Computed values

optB86b-vdW gives a parallel bilayer of CdI2-type ZnBr2 on ZrS2 in AbC AbC stacking (atomic planes listed from the bottom, A/B/C for anions, layers strained to share one in-plane unit cell) (remark: not checked against measurements; sensitive to the choice of valence shells) an interlayer distance between facing atomic planes of 3.092 angstrom.